First-principles data

Compound	Symmetry	Theory	Mean electron mass [electron masses]
Sc11Nb3O24	P1	DFT-r2SCAN	13.00
Rb₃HgNi₂F₉	P-3m1	r2SCAN+U	0.73
γ-Sr₂GeSe₄	-	r2SCAN+rVV10	0.48
Pb2YSbO6	C2/m	DFT-r2SCAN	0.38
Li2PdO2	Immm	DFT-r2SCAN	0.98
Mn₆O₇F₅	C2	r2SCAN+U	3.30
Sr2TmWO6	C2/m	r2SCAN+U	1.00
ZrSe₃	Cmcm	r2SCAN+rVV10	0.37
FeSb₂F₈	P-1	r2SCAN+U+rVV10	2.50
Na₃Tb₂SbTe₆	C2/m	r2SCAN+rVV10	1.00
RbSb₂Cl₇	P-1	r2SCAN+rVV10	1.40
Rb2PtH4	P42/mnm	DFT-r2SCAN	0.96